diffusion of the Si self-interstitial along the (211) twin boundary in C11b MoSi2 | DFT (PBEsol) (remark: not checked against measurements) | migration barrier in the easiest direction minus the bulk's, plus the segregation energy: -2.90 eV
diffusion of the Si vacancy along the (114)[1-10] symmetric tilt grain boundary in C11b WSi2 | r2SCAN meta-GGA (remark: not checked against measurements) | migration barrier in the easiest direction minus the bulk's, plus the segregation energy: -1.91 eV